DFT results

In3SbTe2 [P-3m1, trigonal] was studied in LDA, where its density of states within about 0.4 eV of the Fermi level equals 0.371 states/eV per atom. Na3B20 [Cmmm, orthorhombic] was studied in PBEsol, where its density of states within about 0.4 eV of the Fermi level equals 0.094 states/eV per atom. Within HSEsol, In6P2As3Sb [P3m1, trigonal] is found to have a density of states within about 0.4 eV of the Fermi level of 0.396 states/eV per atom. Within HSE12s, a neutral Al vacancy defect in Al3MnY3Ge2 [P-62m, hexagonal] (27-atom cell) (remark: not the ground state) is found to have a density of states within about 0.4 eV of the Fermi level of 0.358 states/eV per atom, a spin polarisation near the Fermi level of -3.90 %, a net spin moment of the cell of 10.69 μB and a largest spin moment on one atom of 4.280 μB. NaCl-type PuP was studied in LDA, where its density of states within about 0.4 eV of the Fermi level equals 2.926 states/eV per atom, its spin polarisation near the Fermi level equals 92.37 % and its largest spin moment on one atom equals 4.413 μB. When it is measured, the ordered moment is 0.77 μB (NaCl type, for Pu, neutron diffraction). Pt substituting for Pd (site 3 of 3) in HfPd3Te7Se [P3m1] (1 in 9) was studied in r2SCAN+rVV10, where its density of states within about 0.4 eV of the Fermi level equals 0.406 states/eV per atom. Hf10Ge7 [P-31m, trigonal] was studied in HSE06, where its density of states within about 0.4 eV of the Fermi level equals 0.409 states/eV per atom. In2Rh4V3Nb [Amm2, orthorhombic] was studied in HSE06 (remark: doubtful: the average over energy may be far from the value at the Fermi level itself, and can even change the other way), where its density of states within about 0.4 eV of the Fermi level equals 0.448 states/eV per atom. Within BEEF-vdW, a neutral Ta vacancy (next to 3 Mo, 4 Si and 8 Ta) in Ta3MoSi2 [Fmm2] (36-atom cell) is found to have a density of states within about 0.4 eV of the Fermi level of 0.665 states/eV per atom. Fe3Ir8 [C2/m] was studied in HSE06, where its density of states within about 0.4 eV of the Fermi level equals 0.482 states/eV per atom, its spin polarisation near the Fermi level equals 5.19 % and its largest spin moment on one atom equals 3.513 μB. A sheet of Mo2SeTe3 was studied in HSE06, where its density of states within about 0.4 eV of the Fermi level equals 0.218 states/eV per atom. Within vdW-DF2, AlNbTiN [P-6m2, hexagonal] is found to have a density of states within about 0.4 eV of the Fermi level of 0.474 states/eV per atom. Sr at the Ba position in InPt2Ba [P6_3/mmc, hexagonal] (1 in 8) was studied in WC (remark: doubtful), where its density of states within about 0.4 eV of the Fermi level equals 0.407 states/eV per atom. Within optB88-vdW, Cd at the Cu position in CuPt7 [Fm-3m, cubic] (1 in 4) is found to have a density of states within about 0.4 eV of the Fermi level of 1.126 states/eV per atom. Within MS2, SnTi2 [P6_3/mmc, hexagonal] is found to have a density of states within about 0.4 eV of the Fermi level of 0.846 states/eV per atom. N at the C position (next to 6 Zr) in ZrTaCSn [P-3m1, trigonal] (1 in 8) was studied in PBEsol, where its density of states within about 0.4 eV of the Fermi level equals 0.402 states/eV per atom. Fe at the Ru position in Pd2RuTa [P4/mmm, tetragonal] (1 in 8) was studied in HSE03, where its density of states within about 0.4 eV of the Fermi level equals 0.391 states/eV per atom, its spin polarisation near the Fermi level equals -19.23 %, its net spin moment of the cell equals 4.553 μB and its largest spin moment on one atom equals 3.345 μB. Within HSE06, tetragonal YC2 [I4/mmm] is found to have a density of states within about 0.4 eV of the Fermi level of 0.210 states/eV per atom. Within PBEsol, Si at the Ga position in GaCu2AgS4 [I-42m, tetragonal] (1 in 4) is found to have a density of states within about 0.4 eV of the Fermi level of 0.575 states/eV per atom. Within HSEsol+SOC, a neutral Zn vacancy defect in Zn4PdSc [F-43m, cubic] (24-atom cell) (remark: doubtful) is found to have a density of states within about 0.4 eV of the Fermi level of 0.444 states/eV per atom. A neutral Se-on-Te antisite (4-fold site) in BaTeSe [Imm2] (36-atom cell) was studied in HSEsol, where its density of states within about 0.4 eV of the Fermi level equals 0.148 states/eV per atom. Zn at the Fe position (next to 4 Fe and 4 Sn) in SnFe3 [Fm-3m, cubic] (16.7% Zn) was studied in LDA, where its density of states within about 0.4 eV of the Fermi level equals 0.958 states/eV per atom, its spin polarisation near the Fermi level equals -44.32 %, its net spin moment of the cell equals 10.77 μB and its largest spin moment on one atom equals 2.281 μB. Within r2SCAN+rVV10, Pd at the Rh position in SnRhMg2 [P6_3/mmc, hexagonal] (1 in 8) is found to have a density of states within about 0.4 eV of the Fermi level of 0.327 states/eV per atom. Within HSE06, the neutral Y self-interstitial in YB [R-3m, rhombohedral] (28-atom cell) is found to have a density of states within about 0.4 eV of the Fermi level of 0.480 states/eV per atom.